First-principles data

Crystal, System, Method, Remark, Binding energy (positive if bound) relative to interstitial H 4.9 Å into the amorphous Al2O3 (Fermi level at the CBM of bixbyite In2O3) [eV]
near-interface O vacancy with H incorporated in an amorphous Al₂O₃/bixbyite In₂O₃(001) stack, 0.0 Å from interface 2 on the amorphous Al₂O₃ side, hybrid DFT (HSE06), one site in one model; includes a wider rearrangement of the stack; a lower structure may be missing; the passivant doesn't stay bonded at the defect; its depth differs with its charge; not checked against measurements, 0.51